crystal, symmetry, functional, remark, result
Ca₈TeS₇, Fm3̄m, r²SCAN, -, G 40 GPa; E-modulus 97 GPa
Ge0.875Sn0.125/Si0.59375Ge0.40625 on Si0.59Ge0.41(001), -, HSE06 + SOC, -, CBO (Si₀.₅₉₃₇₅Ge₀.₄₀₆₂₅ − Ge₀.₈₇₅Sn₀.₁₂₅) -0.160 eV; VBO (Ge₀.₈₇₅Sn₀.₁₂₅ − Si₀.₅₉₃₇₅Ge₀.₄₀₆₂₅) 0.873 eV; calculated energy gap of Si₀.₅₉₃₇₅Ge₀.₄₀₆₂₅ 0.978 eV
"fcc Au(111)/cubic BAs(111)A interface, lattice match 3", -, r²SCAN+rVV10 with HSE06 band edges, this method failed a lab check: a barrier's change between two metals on one substrate, barrier height ΦBn 1.32 eV; barrier height ΦBp 0.437 eV
Ca₃CdZr₂Ti₂O₁₂, P4₂, r²SCAN, -, E_form -3.27 eV atom⁻¹
"Im-3m Fe(110) on Fm-3m MgS(100), fit 2", -, r²SCAN+rVV10, -, shortest distance across the interface 2.50 Å; interface dipole 1.93 eV
Y2IrTaO7, Imma, r²SCAN, -, E_form -2.94 eV atom⁻¹
tetragonal Bi₂O₂Te(103)/rhombohedral CsICl₂(123̄2), -, r²SCAN+rVV10 with HSE06 band edges, -, VBO (Bi₂O₂Te − CsICl₂) 2.57 eV; CBO (Bi₂O₂Te − CsICl₂) -0.432 eV
rhombohedral PrAlO₃(011̄2) on orthorhombic Bi₂TeO₆(010), -, r²SCAN+rVV10, -, shortest distance across the interface 2.12 Å
"trigonal MgI₂(0001)/rosiaite-type PbSb₂O₆(112̄0), lattice match 3", -, r²SCAN+rVV10 with HSE06 band edges, -, VBO (MgI₂ − PbSb₂O₆) 0.634 eV; CBO (MgI₂ − PbSb₂O₆) 1.56 eV
C2/c Y2SiO5(20-1) on Cmcm InVO4(010), -, r²SCAN+rVV10 with HSE06 band edges, -, VBO (Y₂SiO₅ − InVO₄) 0.819 eV; CBO (Y₂SiO₅ − InVO₄) 2.73 eV
InAs₁₋ₓSbₓ (x = 0.1875)/AlSb interface on a (001) InAs substrate, -, HSE06 + SOC, -, CBO (AlSb − InAs₀.₈₁₂₅Sb₀.₁₈₇₅) 1.30 eV; VBO (InAs₀.₈₁₂₅Sb₀.₁₈₇₅ − AlSb) 0.00526 eV; calculated energy gap of InAs₀.₈₁₂₅Sb₀.₁₈₇₅ 0.112 eV; calculated energy gap of AlSb 1.42 eV
P63/mmc ZrNi3(10-10) on Fm-3m CaO(100), -, r²SCAN+rVV10, this method failed a lab check: work of separation, interfacial work of separation 1.36 J m-2
V(110)/La₂SiO₅(100) (X1 oxyorthosilicate structure) interface, -, r²SCAN+rVV10, -, interfacial distance 1.57 Å
rock-salt LiF(100) on cubic CaS(100), -, r²SCAN+rVV10, -, interfacial work of separation 0.372 J m-2; shortest distance across the interface 2.58 Å; interface dipole -1.16 eV
orthorhombic NdGaO₃(110) on monoclinic Te₂O₅(001), -, r²SCAN+rVV10, -, interfacial work of separation 1.85 J m-2; shortest distance across the interface 1.94 Å; interface dipole -0.319 eV
R-3c CaCO3(10-14) on Cmce FeSi2(010), -, r²SCAN+rVV10 with HSE06 band edges, -, VBO (CaCO₃ − FeSi₂) -3.16 eV; CBO (CaCO₃ − FeSi₂) 2.35 eV